EtSH adsorbed on 4H-SiC(0001), with one OH on each top Si atom, molecular adsorption, coverage 1.02 nm⁻² / HSE06-D3//r2SCAN+rVV10 (remark: not checked against measurements; an idealized termination) / adsorption energy E_ads (negative = exothermic): -0.40 eV
formation of the HfOBr⁺/Br⁻ ion pair in electron collisions with free HfOBr2 molecules / r2SCAN-D4//ωB97X-D3(BJ) (remark: not checked against measurements) / thermochemical threshold at 0 K: 8.65 eV
hcp Hf (11-25)[1-100] symmetric tilt grain boundary / r2SCAN (remark: not checked against measurements) / work of cohesion of the perfect crystal across the grain-boundary planes: 4.40 J m-2
adsorption structure of MoO2Cl2 on bare, non-hydroxylated α-MoO3(010), molecular adsorption, coverage 0.77 nm⁻² / ωB97M-V//r2SCAN+rVV10 (remark: not checked against measurements) / adsorption energy E_ads (negative = exothermic): -0.50 eV
ligand-exchange pathway from WF6 + Si2H6 to WHF5 + SiH3SiH2F in the gas phase / ωB97X-D3(BJ) / W–F bond distance (reacting bond, first reactant): 1.84 angstrom / Mayer bond order of the reacting W-F bond in the first reactant: 1.09 / net charge on the W atom in reactant 1 by Hirshfeld partitioning: 0.99 e / length of the silicon–hydrogen bond that reacts in the second reactant: 1.49 angstrom / MBO of the reacting Si–H bond in reactant 2: 0.95 / second reactant's Hirshfeld charge on the reaction-site silicon atom: 0.2 e
Ir (space group Fm-3m, no. 225), one-dimensional strain normal to (111), laterally clamped / r2SCAN (remark: past the first instability in r2SCAN) / lowest normal-mode frequency of a small supercell at tensile strain ε = 9% (centre-of-mass translations omitted, negative for an unstable mode): -1.14 THz / lowest normal-mode frequency of a small supercell at tensile strain ε = 15% (centre-of-mass translations omitted, negative for an unstable mode): -2.97 THz
Cl-atom loss on electron ionization of gaseous AlCl2(OSiH3) (products: AlCl(OSiH3)⁺ + Cl + 2 e⁻) / r2SCAN-D4//ωB97X-D3(BJ) (remark: not checked against measurements) / thermochemical threshold at 0 K: 12.53 eV
Al2Ca (space group Fd-3m, no. 227), hop of a host Al atom into an adjacent Al vacancy, jump distance 2.82 Å, fractional displacement (0, 0.25, 0.25) / r2SCAN (remark: not checked against measurements) / activation barrier for the jump: 0.86 eV
amorphous SiOₓ with x = 1.5 (modelled as Si44O66), reaction Si-O + HF → Si-F + H-O of one molecule with one Si-O bond, at one 1.64 Å bond picked as typical, with the attacked Si bonded to 4 O, and the leaving O to 2 Si at an angle of 124° to the bond / r2SCAN on r2SCAN+rVV10 geometries (remark: the same calculation in r2SCAN+rVV10 missed its lab check on reaction energies; the glass is a bond-switching model) / energy change on reaction, starting from the free gas and the gas-free glass (negative when favoured): 0.39 eV
Mo2CoB2 (space group Immm), (011) top surface, current along [100], single crystal with fully diffuse surfaces / r2SCAN + a Boltzmann size-effect model (remark: not checked against measurements; its bulk resistivity comes from a calculation that missed its lab check) / square-wire resistivity at 295 K and 5 nm linewidth: 40.4 μΩ-cm / square-wire resistivity at 295 K and 10 nm linewidth: 30.2 μΩ-cm / square-wire resistivity at 295 K and 20 nm linewidth: 25.1 μΩ-cm
alpha-quartz SiO2 (space group P3221, no. 154), defect pair of a H interstitial defect and substitutional Al on the Si site, charge 0, C1 symmetry, local vibrational mode: the only one, mainly a stretch of O-H / r2SCAN / deuterium isotopic shift Δν in the harmonic approximation (D substituted for the defect H): -957.1 1/cm / harmonic frequency ratio r = ω(H)/ω(D) for deuterium substitution of the defect's hydrogen: 1.374 / change in harmonic vibrational frequency on ¹⁸O labelling of one ¹⁶O lying 0.98 Å from the H of the defect: -11.4 1/cm
acid hydrolysis of the Si–N bond in the silicon nitride cluster model Si(NH2)2F-NHSiH3 by H3O⁺ in aqueous solution, plus 2 explicit H2O, etchant conc. 1 M, proceeding associatively / PBE0-D3(BJ)/SMD//B3LYP-D4 (remark: this method missed its lab check) / ΔG(INT3, adduct) vs. separated reactants at 25 °C: -56.2 kJ/mol / free energy of TS4 (2 hydrogen transfers) relative to the isolated reactants at 25 °C: -40.9 kJ/mol / ΔG of adduct intermediate IM4 with respect to the separate reactants at 25 °C: -101.6 kJ/mol / free energy of TS5 (Si-N bond breaking) at 25 °C with respect to the separated reactants: -82.4 kJ/mol / free energy of the product complex with respect to the isolated reactants at 25 °C: -118.2 kJ/mol
the reaction Al(CH3)(Cp)* → Al(Cp)* + CH3* on Al/Rh-terminated RhAl(110) / r2SCAN+rVV10//rev-vdW-DF2 (remark: the same calculation in rev-vdW-DF2 missed its lab check) / E_TS − E_IS, with the adsorbed reactant as initial state: 1.34 eV
Ta-site Cu in amorphous TaB2, mean of the per-site values / RPBE on r2SCAN geometries (remark: not checked against measurements; a learned potential made the glass; some hops end in hardly any well; sites were chosen for an easy hop of the host's atom) / migration barrier into a neighboring Ta vacancy: 0.26 eV
silicon–nitrogen bond rupture in a cluster model of polysilazane or hydrogen-rich nitride, SiH2(NH2)-NHSiH3, through acid hydrolysis with the H3O⁺ ion in aqueous media, plus 3 explicit H2O, etchant conc. 1 M, proceeding associatively / r2SCAN-D4/SMD//B3LYP-D4 (remark: this method missed its lab check; no saddle was found, so a constrained structure stands in for it) / first transition-state free energy referenced to the reactants at infinite separation (silicon–oxygen bond formation, 25 °C): 3.9 kJ/mol / G(TS4) − G(separated reactants) for Si-N cleavage at 25 °C: -24.9 kJ/mol
Si(111), with one H on each top Si atom, F atom (in C5H3F6O2; bonded to C; one of 6 alike) of reacted hexafluoroacetylacetone (enol) (turned into C5H3F6O2 (with H from the slab, on Si)), coverage 0.87 per nm² / r2SCAN ΔSCF on r2SCAN+rVV10 geometries (remark: not checked against measurements; other products may be lower) / F 1s binding energy minus that of F bonded to C in gaseous hexafluoroacetylacetone at 1.34 Å from its non-hydrogen neighbor: -1.73 eV / initial-state part of the F 1s shift (relative to F bonded to C in gaseous Hhfac, 1.34 Å from its heavy neighbour): -0.81 eV / final-state (screening) part of the F 1s shift (relative to F bonded to C in gaseous Hhfac, 1.34 Å from its heavy neighbour): -0.92 eV
wz-ZnO:Li,In with 25% Li and 25% In as percentages of all cation sites, 0 GPa, Zn24Li12In12O48 quasirandom supercell, single configuration / PBEsol (remark: not checked against measurements; the gap is narrow, which makes responses unsure) / static dielectric constant in the c-plane, strain-clamped: 11.42 / clamped static relative permittivity along the c axis: 15.05
gas-phase reaction Nb(CF3)Cl4 → NbCl4 + CF3 / a collision-limit estimate on ωB97M(2)//PBE0-D3(BJ) (remark: not checked against measurements) / upper-limit estimate of log10(k_∞ / s⁻¹) at T = 200 °C: 3.0 / upper-limit estimate of log10(k_∞ / s⁻¹) at T = 300 °C: 5.8 / upper-limit estimate of log10(k_∞ / s⁻¹) at T = 400 °C: 7.7
bare W(110) slab, reaction RuCp2 → C10H9Ru* + H* (by C-H scission; RuCp2 = bis(cyclopentadienyl)ruthenium), 1.13 nm² surface unit cell / r2SCAN+rVV10 (remark: crowded by its periodic images) / d_TS(C–H) of the bond cleaved in the reaction: 1.45 angstrom / lower limit on the imaginary-mode wavenumber at the TS: 716 1/cm
reaction CoCp2* + O* → Co(cyclo[CCHCHCHCH])(Cp)* + OH* on Co(0001) / RPBE//rev-vdW-DF2 / activation barrier with respect to the separately adsorbed reactants: 1.11 eV
adsorbate-free monoclinic HfO2(-111), band of the antisymmetric C-H stretch of CH3 bonded to Si (6 modes per cell) at the reacting site after the step SiMe3(NMe2) → SiMe3* + NMe2*, 1.3 nm² supercell / PBEsol (remark: such values missed their lab check in r2SCAN+rVV10; the product may have lower forms) / intensity-weighted mean harmonic frequency: 3032 1/cm
substitutional Gd on the Hf site at the 90° head-to-tail (011) domain wall of orthorhombic Pca2_1 HfO2, twin variants related by abc → acb, charge state -1, defect coordinates (0.5, 0.5, 0) referred to the paraelectric parent cell, one defect in 74 Å² of wall, wall moves by O displacements within the original cation tetrahedra / LDA on r2SCAN+rVV10 geometries (remark: not checked against measurements) / total barrier to moving the same area of domain wall with no defect present: 0.088 eV
the reaction HCl* → Cl* + H* on Rh(111) precovered with 4.0 Cl per nm², 1.01 nm² cell / harmonic transition-state theory on optB88-vdW//rev-vdW-DF2 (remark: the same calculation in rev-vdW-DF2 missed its lab check on clean surfaces' barriers; an adsorbed state may be short-lived; the saddle is mainly another motion than the bond's breaking) / log10 of the forward rate constant in s⁻¹ at 200 °C: 12.9 / log10 of the forward rate constant in s⁻¹ at 300 °C: 12.9 / log10 of the forward rate constant in s⁻¹ at 400 °C: 12.9
gas-phase dissociative ionization e⁻ + ZrCl3(NEt2) → ZrCl3⁺ + NEt2 + 2 e⁻ / B2GP-PLYP-D3(BJ)//ωB97X-D3(BJ) (remark: not checked against measurements) / thermochemical threshold at 0 K: 11.88 eV
amorphous 4:1:1 indium-gallium-zinc oxide, O atom (bonded to 3 In and 1 Zn; 3.16 Å from the defect) at an O vacancy holding one H (charge +1; as H on metal; the missing O was bonded to 3 In and 1 Ga; nearest metals In at 2.2 Å, In at 2.2 Å, In at 2.3 Å, Ga at 2.4 Å and In at 3.1 Å) / LAK on r2SCAN geometries (remark: such values missed their lab check; a learned potential made the glass) / ¹⁷O quadrupole coupling constant (C_Q): 2.57 MHz
MoO2F(ads) → MoOF(ads) + O(ads) on the Mo(321) surface / RPBE//rev-vdW-DF2 / E_TS − E_IS, with the adsorbed reactant as initial state: 0.62 eV
the gas-phase dissociative ionization e⁻ + TiH(NHMe)3 → Ti(NHMe)3 + H⁺ + 2 e⁻ / PBE0-D3(BJ)//ωB97X-D3(BJ) (remark: not checked against measurements) / thermochemical threshold at 0 K: 16.24 eV
formation of the PCl2⁺/Cl⁻ ion pair in electron collisions with free PCl3 molecules / B2GP-PLYP-D3(BJ)//ωB97X-D3(BJ) (remark: not checked against measurements) / thermochemical threshold at 0 K: 8.27 eV
ZrCu2Zn (space group Fm-3m), r2SCAN structure / LAK / ρ₀ × λ, isotropic constant electron mean free path: 15.4 ×10⁻¹⁶ Ω m²
amorphous 1:3:2 indium-gallium-zinc oxide, Ga atom (bonded to 4 O; 3.83 Å from the defect) at an O vacancy (charge 0; the missing O was bonded to 2 In, 1 Ga and 1 Zn; nearest metals In at 1.4 Å, Ga at 1.6 Å, In at 2.5 Å, Zn at 2.6 Å and Ga at 3.7 Å) / LAK on r2SCAN geometries (remark: such values missed their lab check; a learned potential made the glass) / ⁷¹Ga QCC (C_Q): 17.8 MHz
biaxially strained (−3.0%) clean Ge(001)-(2×1), neutral B atom on Ge's site, surface cell area 1.20 nm² / HSE06-D3(BJ)//r2SCAN+rVV10 (remark: r2SCAN+rVV10 missed its lab check) / E(top layer) − E(layer 9): 0.63 eV / E(layer 2) − E(layer 9): 0.32 eV / layer-9-to-layer-3 segregation energy, inter-row position, negative values favour segregation: 0.26 eV / E_seg, 9th → 3rd layer, under a dimer row (negative if favorable): 0.06 eV / segregation energy from the ninth to the fourth atomic layer (between the dimer rows), negative if favourable: 0.19 eV / segregation energy from the ninth to the fourth atomic layer (under a dimer row), negative if favourable: -0.19 eV
gaseous BH2I⁺, doublet, cation of: iodoborane / ωB97X-D3(BJ) / distance between the central B atom and a coordinating H atom: 1.186 angstrom / r(B-I): 2.128 angstrom / H–B–H angle: 132 degrees / H–B–I angle: 114 degrees